We ran RPBE on the ($\mathrm{F_{i}}$–$\mathrm{F_{i}}$) defect complex in diamond-cubic Ge (Fd$\bar{3}$m) (at the measured lattice, charge 0, C2h symmetry, local vibrational mode: the 3rd highest of 4, shared by the defect's F and F) (remark: the cell may be too small) and found that its harmonic wavenumber for a supercell of 64 lattice sites with single-k-point sampling is 333 cm-1.

We ran rev-vdW-DF2 on the band of the rock of CH3 bonded to C (mixed with the twist of CH2 bonded to C and Ga; bend of OH bonded to Ga and Hf; 4 modes per cell) at the reacting site after the step O-H* + GaEt3 → O-GaEt2* + C2H6 on hydroxylated m-HfO$_{2}$($\bar{1}$11) (2.3 terminal OH and 2.3 μ-OH per nm²) (1.3 nm² supercell) (remark: such values missed their lab check in r2SCAN+rVV10; the product may have lower forms) and found that its mean harmonic wavenumber weighted by IR intensity is 929 cm-1.

When the band of the symmetric Hf-N stretch of N bonded to two C and Hf (mixed with the rock of CH3 bonded to N; symmetric N-C stretch of CH3 bonded to N; one mode per cell) at the reacting site after the step Mg-O-H* + Hf(NMe2)4 → Mg-O-Hf(NMe2)3* + HNMe2 (earlier: MgCp2 binds at O-H and loses Cp as CpH, then H2O replaces the grafted group's Cp with OH, releasing CpH) on SiO$_{2}$(101) (α-cristobalite, 4.9 single silanols/nm²) (1.6 nm² supercell) is calculated with rev-vdW-DF2 (remark: such values missed their lab check in r2SCAN+rVV10; the product may have lower forms), the wave number (harmonic) is 521 cm-1.

When the band of the antisymmetric N-C stretch of CH3 bonded to N (the higher in wavenumber of 2 such; 2 modes per cell) at the reacting site after the step Ti(NMe2)4 → Ti(NMe2)3* + NMe2* on Ru(0001), with a quarter layer of O in hcp hollows (2×2) (1.0 nm² supercell) is calculated with DFT (PBEsol) (remark: such values missed their lab check in r2SCAN+rVV10; the product may have lower forms), the mean harmonic wavenumber weighted by IR intensity is 1167 cm-1.

When the ($\mathrm{Be_{i}}$–$\mathrm{Cd_{Ga}}$) defect complex in wurtzite GaN (charge +1, C1 but nearly Cs symmetry, local vibrational mode: the 2nd highest of 7) is calculated with RPBE at r2SCAN's lattice, the wave number within the harmonic approximation is 824 cm-1.

We ran HSE06 at r2SCAN's lattice on S on C's site next to interstitial C in 4H-SiC (P63mc) (4H polytype, charge +1, C1 symmetry, local vibrational mode: the 2nd highest of 2 found about its light atoms, mainly a stretch of Si-C) (remark: may lie within the host's longitudinal optical band) and found that its wave number within the harmonic approximation is 987 cm-1.

When a gain peak (mostly the rock of NH2 bonded to N) in the infrared difference spectrum (after less before, reacting groups only, field normal to the surface, 20 cm-1 line width) of the step N-MoF5* + N2H4 → N-MoF4(NHNH2)* + HF (earlier: MoF6 binds at N-H and loses F as HF; one surface proton had also moved) on β-Si$_{3}$N$_{4}$(0001) with NH$_{2}$ and NH coverages of 6.0 and 6.0 nm⁻² (1.5 nm² supercell) is calculated with r2SCAN+rVV10 (remark: such values missed their lab check in r2SCAN+rVV10; the product may have lower forms), the wave number (harmonic) is 1221 cm-1.

We ran HSE06-D3(BJ) on the band of the Mg-N stretch of N bonded to two C and Mg (mixed with the skeletal bend at N bonded to two C and Mg; motion of the slab's own bonds; one mode per cell) at the reacting site after the step SiMe3(NMe2) → SiMe3* + NMe2* on bare MgO(100) (1.4 nm² supercell) (remark: such values missed their lab check in r2SCAN+rVV10; the product may have lower forms; less sure, as it couples to atoms that were held) and found that its wave number (harmonic) is 436 cm-1.

We ran DFT (PBEsol) on the band of the Ir-H stretch of IrH bonded to 9 Ir (one mode per cell) at the reacting site before the step Cl* + H* → HCl (earlier: HCl dissociates at a bond to H) on clean (111) surface of iridium (1.0 nm² supercell) (remark: such values missed their lab check in r2SCAN+rVV10) and found that its wave number (harmonic) is 2174 cm-1.

We ran r2SCAN meta-GGA on C on Al's site next to Zn on Al's site in α-Al2O3 (R-3c) (charge +1, C1 symmetry, local vibrational mode: the 2nd highest of 3) (remark: its lab check passed, but had no case like this) and found that its wave number within the harmonic approximation is 1371 cm-1 and its ω$_{harm}$ (¹²C → ¹³C at the defect's C) is 1330 cm-1.

When the band of the Ga-O stretch of OH bonded to Ga and In (one mode per cell) at the reacting site after the step O-SiH2(NHtBu)* + H2O → O-SiH2(OH)* + tBuNH2 (earlier: SiH2(NHtBu)2 binds at O-H and loses NHtBu as tBuNH2) on amorphous InGaZnO$_{4}$ surface with 6.9 OH groups per nm² (1.2 nm² supercell) is calculated with r2SCAN+rVV10 (remark: such values missed their lab check in r2SCAN+rVV10; one small patch, and a learned potential made the glass; the product may have lower forms), the wave number (harmonic) is 549 cm-1 and the harmonic wavenumber after deuteration (H → D) is 518 cm-1.

We ran RPBE at r2SCAN's lattice on Si on Ge's site in alpha-quartz GeO2 (P3121) (charge 0, C2 symmetry, local vibrational mode: the highest of 10) (remark: its lab check passed, but had no case like this; may lie within the host's longitudinal optical band) and found that its wave number within the harmonic approximation is 978 cm-1.